Computed values

formula & case & functional & remark & infrared intensity (per cell, field normal to the surface) [km/mol] \\
\hline
Si(001)-(2×1) surface terminated with hydrogen except at the reaction site & band of the umbrella of GeH3 bonded to Ge (one mode per cell) at the reacting site after the step Ge2H6(g) → Ge2H5* + H* (at the two atoms of one dimer (bare Ge and bare Ge)), 2.4 nm² cell & rev-vdW-DF2 & not checked against measurements; the product may have lower forms & 1.6 \\
(101) surface of α-cristobalite SiO$_{2}$ with 4.9 Q³ silanols/nm² & band of the Si-O stretch of OH bonded to Si (mixed with the bend of OH bonded to Si; motion of the slab's own bonds; the higher in wavenumber of 2 such; 5 modes per cell) at the reacting site before the step B-O-H* + HfCl4 → B-O-HfCl3* + HCl (earlier: BCl3 binds at O-H and loses Cl as HCl, then H2O replaces the grafted group's Cl with OH, releasing HCl (twice)), 1.6 nm² cell & GGA-PBEsol & not checked against measurements & 120 \\
ruthenium(0001) carrying a quarter monolayer of oxygen in hcp hollows, (2×2) & band of the umbrella of CH3 bonded to Ru (one mode per cell) at the reacting site after the step InMe3 → InMe2* + Me*, 1.0 nm² cell & rev-vdW-DF2 & not checked against measurements; the product may have lower forms & 1.5 \\
β-Si3N4(0001) with 6.0 NH2 and 6.0 NH per nm² & band of the bend of CH bonded to two C and Ru (mixed with the C-C stretch of CH bonded to two C and Ru; the 2nd highest in wavenumber of 4 such; 2 modes per cell) at the reacting site after the step N-H* + RuCp2 → N-Ru(C5H5)* + CpH, 1.5 nm² cell & HSE06-D3(BJ) & not checked against measurements; the product may have lower forms & 0.1 \\